Calculations on TiO2 [P42/mnm] (rutile-type structure, in tension along [110], other stresses relaxed) with r²SCAN (remark: past the first instability in r2SCAN) yield a transverse strain perpendicular to the loading direction and to [001] at 13.8% tensile strain of 1.5 %, a transverse strain perpendicular to the loading direction and to [001] at 15% tensile strain of 1.7 %, a transverse strain perpendicular to the loading direction and to [001] at 17.5% tensile strain of 2.0 % and a transverse strain perpendicular to the loading direction and to [001] at 20% tensile strain of 2.2 %.

Calculations on an ordered monolayer of the thiol C12H10S (R-SH → RS* + ½ H2, R = biphenyl-4-yl) on bare (111)-oriented rhodium surface (4.6 molecules per nm², 2 per cell) with optB88-vdW on rev-vdW-DF2 geometries (remark: not checked against measurements; noisy by about 0.05 eV) yield a substrate work function before coating of 5.46 eV.

Calculations on the product complex of the gas-phase abstraction Sc(Me-amd)3 + OH → Sc(CH3NC(CH3)NCH2)(Me-amd)2 + H2O (doublet; Me-amd: N,N'-dimethylacetamidinate) with r2SCAN-D4//ωB97X-D3(BJ) (remark: not checked against measurements) yield a ΔH_298 with respect to the isolated reactants of -185.4 kJ mol⁻¹.

Calculations on Ca-doped Sr5Ti4O13 (Ruddlesden-Popper phase, 2 Sr replaced per 2 formula units) (lowest arrangement found, stress-free, space group Cc, the ideal Ruddlesden-Popper cell's axes a ≤ b) with r2SCAN+rVV10 (remark: not checked against measurements; the cell is polar, so this may be a frozen ferroelectric's response; includes local shifts around the defects) yield a formal-charge ionic polarization of 5.6 μC/cm².

With rev-vdW-DF2, we obtain for MoOI adsorbed on Si-terminated Mo5Si3(110) a shortest Mo-Si distance (adsorbate Mo, surface Si) of 2.34 angstrom, a nearest-neighbor distance from adsorbate Mo to surface Mo of 2.84 angstrom, a shortest I-Mo distance (adsorbate I, surface Mo) of 2.81 angstrom, a shortest O-Mo distance (adsorbate O, surface Mo) of 2.03 angstrom, an internal Mo-I bond length of the adsorbate of 2.85 angstrom and an internal Mo-O bond length of the adsorbate of 2.14 angstrom.

With rev-vdW-DF2, we obtain for the band of the antisymmetric Mo-N stretch of N bonded to C and Mo (mixed with the C-N stretch of N bonded to C and Mo; rock of CH3 bonded to C; one mode per cell) at the reacting site after the step Si-H* + Mo(NtBu)2(NMe2)2 → Si-Mo(NtBu)2(NMe2)* + HNMe2 on Si(100)-(2×1), with one H on each dimer atom (1.2 nm² cell) (remark: the product may have lower forms) a mean bond length ⟨r⟩ of the stretching bonds of 1.765 angstrom.

Calculations on W(CO)6 adsorbed on hydroxylated bixbyite In2O3(111), with 3.4 bridging OH per nm² (coverage 0.56 per nm², intact) with RPBE-D3//r2SCAN+rVV10 (remark: not checked against measurements; a bond of the surface opens) yield an Ead (negative values indicate attraction to the surface) of -0.35 eV.

Calculations on the ligand transfer F* + Sn(CH3)4 → CH3* + SnF(CH3)3, which hands CH3 to a top Hf atom (originally bonded to 6 F) on HfF4(100) slab (1.52 nm² cell) with r2SCAN+rVV10 (remark: not checked against measurements) yield a ΔE_ads before reaction (negative if bound) of -0.55 eV, a net reaction energy including product desorption, relative to the separated reactants of 1.16 eV, a reaction energy with products still adsorbed, relative to the separated reactants of -0.66 eV and an energy of the desorbed gaseous product relative to its adsorbed state of 1.82 eV.

Calculations on a Zn atom (neighbours O at 1.92, 1.96 and 1.99 Å; H at 1.77 Å; nearest metal Zn at 2.80 Å; 1.77 Å from the defect) at an O vacancy holding one H (charge +1; as H on metal; the missing O was bonded to 1 In and 2 Zn; nearest metals Zn at 1.8 Å, Zn at 1.9 Å, In at 2.0 Å, In at 3.2 Å and In at 3.7 Å) in In-Zn-O in the amorphous phase (In:Zn at. ratio 5:1) with HSE06 on r2SCAN geometries (remark: such values missed their lab check; a learned potential made the glass) yield a ⁶⁷Zn quadrupole coupling constant (C_Q) of -20.4 MHz and an EFG asymmetry parameter η of 0.73.

With PBEsol on r2SCAN geometries, we obtain for the recoil ejection of InF from the surface of rearranged form of amorphous InGaZnO4 with OH, then modified (OH replaced by F: 3.4 per nm²) (kick along the outward normal to the group InF as a whole, which has 4 In-O and 1 In-F bonds to the surface and whose In lies 1.99 Å below the highest atom, 1.16 nm² cell at 0 K) (remark: not checked against measurements; a learned potential made the glass) an E_removal (neutral InF to infinite separation, unrelaxed) of 7.72 eV.

With RPBE//rev-vdW-DF2, we obtain for the reaction Ru(acac)2(CO)2* → Ru(acac)(CO)2* + acac* on Al-terminated RuAl(100) precovered with 2.5 CH3 per nm² (1.61 nm² cell, acac: acetylacetonate) (remark: any barrier to entering the layer is left out) an ETS relative to the gas-phase reactant of -0.78 eV.

With r2SCAN-D4/SMD//B3LYP-D4, we obtain for the oxidation by H2O2 in water of the Si-C bond of SiF3-CH2SiH3, a molecular model of SiC or SiCO (3 further explicit waters, etchant at 1 mol/L, multistep oxidation) (remark: this method missed its lab check; in ωB97M-V/SMD it lies below a neighboring minimum, so is no barrier from that side) a Gibbs free energy difference ΔG at 25 °C of transition state 1 (Si-O formation accompanied by H transfer) with respect to the sum of the isolated reactants of 33.5 kJ mol⁻¹.

Calculations on the V_Ga-H complex near the interface of coherently strained Al0.25Ga0.75N on GaN(0001) (4.2 Å into the Al0.25Ga0.75N from interface 1, the Ga face, (0001), of GaN against Al0.25Ga0.75N) with HSE (remark: one site in one model) yield a spin-only total magnetic moment of the supercell, charge state 0 of 2 μ_B, a closest-neighbor bond length of the H atom, to N, charge state 0 of 1.024 angstrom, an IAO charge of the H atom, charge state 0 of 0.31 e and a Hirshfeld spin moment of the N atom carrying the most spin, charge state 0 of 0.72 μ_B.

With DD-r2SCAN, we obtain for a hydrogen–manganese defect pair (H_i–Mn_Ga) in wurtzite GaN [P63mc] (net spin 4 μB at charge +1 and 5 μB at charge 0) (remark: such barriers missed their lab check, and real ones can be far lower) a classical electron capture barrier at charge +1 from the configuration coordinate diagram of 0.98 eV, a Marcus electron-capture barrier, q = +1 of 1.05 eV and a Marcus hole-capture barrier, q = 0 of 0.10 eV.

With r2SCAN+rVV10, we obtain for the band of the skeletal bend at N bonded to two C and Hf (mixed with the skeletal bend at Hf bonded to three N and Si; torsion of CH3 bonded to N; 2 modes per cell) at the reacting site after the step Si-H* + Hf(NMe2)4 → Si-Hf(NMe2)3* + HNMe2 on H-terminated 4H-SiC(0001) (one H per surface Si atom) (1.0 nm² cell) (remark: the product may have lower forms; less sure, as it couples to atoms that were held) a harmonic freq. (intensity-weighted avg.) of 301 1/cm and a harmonic wavenumber after deuteration (H → D) of 266 1/cm.

With LC-ωPBE-D3(BJ)/SMD//B3LYP-D4, we obtain for the reaction of H3PO4 in water that breaks the Si-O bond of SiH(CH3)2-OSiH3 (cluster model of a silylated oxide or low-k film) (3 further explicit waters, etchant at 1 mol/L, direct path with no adduct) (remark: this method missed its lab check) a Gibbs free energy of the reactant complex relative to the separated reactants at 25 °C of 22.5 kJ mol⁻¹, a free energy of activation (ΔG‡) measured from the separate reactants for replacing one Si-O bond by a new Si-O bond with 2 hydrogen transfers at 25 °C of 86.6 kJ mol⁻¹ and a ΔG of the product complex vs. separated reactants (25 °C) of 19.7 kJ mol⁻¹.

With r2SCAN with HSE06 band edges, we obtain for gallium-site lithium (LiGa) in luzonite Ga0.75Al0.25As (an ordered alloy) a (-2/-1) double acceptor level above the valence band of 0.36 eV and a (-2/-1) double acceptor level below the conduction band of 1.32 eV.

Calculations on an O atom (bonded to 2 In and 2 Zn; 3.74 Å from the defect) at an O vacancy with one H 2.2 Å away (charge -1; as H on metal; the missing O was bonded to 1 Ga and 2 Zn; the metals nearest to the vacant site are In at 1.6 Å, In at 1.8 Å, Ga at 2.5 Å, Zn at 2.6 Å and Zn at 3.2 Å) in amorphous In-Ga-Zn oxide (In:Ga:Zn = 2:1:3) with r²SCAN (remark: such values missed their lab check; a learned potential made the glass; the structure isn't a minimum in HSE06; metals trap two of the electrons, and in HSE06 such forms are almost never as stable as charge +1; includes a lasting rearrangement of the glass) yield a C_Q(¹⁷O) of 3.65 MHz and an EFG asymmetry parameter η of 0.18.

Calculations on the reaction In* + 3 F* + THF(g) → In vacancy + InF3(THF)(g) at a top In atom (originally bonded to 6 F) on InF3(01-12) slab (1.17 nm² cell) with rev-vdW-DF2//r2SCAN+rVV10 (remark: not checked against measurements) yield an overall reaction energy per atom removed of 3.08 eV.

With ωB97M-V/SMD//B3LYP-D4 with no outer waters, we obtain for the aqueous conversion of [Sn(HPO4)(OH)(H2O)]⁻ (distorted trigonal pyramidal, singlet, ligand bound by 1 phosphoryl O, protonated at phosphoryl O) to [Sn(H2PO4)(OH)2]⁻ (trigonal pyramidal, singlet, ligand bound by 1 phosphoryl O, protonated at phosphoryl O ×2) (balanced by liquid water; ligand, in any protonation state: phosphate) (remark: not checked against measurements) a standard Gibbs energy difference (products − reactants) at 25 °C of -4.3 kJ mol⁻¹.

With r²SCAN, we obtain for a Ga atom (bonded to 4 O; 3.34 Å from the defect) at interstitial H (charge +1; as a hydroxyl; nearest metals Ga at 2.3 Å, Ga at 2.5 Å, Ga at 2.5 Å, Ga at 2.9 Å and Zn at 3.0 Å) in amorphous phase of In-Ga-Zn-O with 2:3:1 cation stoichiometry (remark: such values missed their lab check; a learned potential made the glass; includes a lasting rearrangement of the glass) a nuclear quadrupole coupling constant C_Q of ⁷¹Ga of 12.4 MHz and an EFG asymmetry parameter η of 0.83.

With r2SCAN+rVV10, we obtain for the reaction La-O + H2O → La-OH + H-O of one molecule with one La-O bond in La2Hf2O7 in the amorphous state (at one 2.42 Å bond picked for a low transition state, with the attacked La bonded to 6 O, and the leaving O to 1 Hf and 2 La at angles of 104° and 131° to the bond, at the transition state) (remark: a learned potential made the glass; other bonds change too; the attacked bond doesn't fully break) a Bader charge on the attacked La atom of 2.19 e, a net atomic charge of the leaving O from Bader analysis of -1.33 e, a Bader charge on the O atom of the molecule of -1.34 e and a Bader charge on the transferred H atom of 0.62 e.

Calculations on the reaction O-SbBr2* + H2O → O-SbBr(OH)* + HBr (co-reactant's ligand exchange; following O-H* + SbBr3 → O-SbBr2* + HBr; the grafted Sb is bonded to one O of the surface) on α-cristobalite SiO2(101) with 4.9 Q3 silanols (single Si-OH) per nm² (1.63 nm² cell) with transition-state theory on r2SCAN+rVV10 (remark: this method missed its lab check on barriers; a barrierless path may exist; a lower path may exist; the products lie above the transition state) yield a common logarithm of the barrier-crossing frequency per free site, in s⁻¹, from the gas at 1 Torr and 100 °C of -0.5, a common logarithm of the barrier-crossing frequency per free site, in s⁻¹, from the gas at 1 Torr and 200 °C of -0.2, a common logarithm of the barrier-crossing frequency per free site, in s⁻¹, from the gas at 1 Torr and 300 °C of 0.0, a common logarithm of the barrier-crossing frequency per free site, in s⁻¹, from the gas at 1 Torr and 400 °C of 0.1, a log10 of the surface reaction rate constant in s⁻¹, starting from the adsorbed state, at 100 °C of 1.3 and a log10 of the surface reaction rate constant in s⁻¹, starting from the adsorbed state, at 200 °C of 3.5.

With r²SCAN, we obtain for a silicon–silicon defect pair (SiAl–SiAl) in theta-Al2O3 (in its lowest form at each charge) (remark: the pair may not be bound; not checked against measurements) a relaxation volume for q = +2, EF at the VBM of -3.2 Å3, a defect relaxation volume in charge state +2 at EF = E_CBM of 11.1 Å3, a linear strain dependence of the formation energy under in-plane biaxial tension on (001), defect charge +2, Fermi level pinned at the valence band edge of 32 meV/% and a formation energy strain slope, uniaxial tension ∥ [100], q = +2, EF − E_VBM = 0 of -7 meV/%.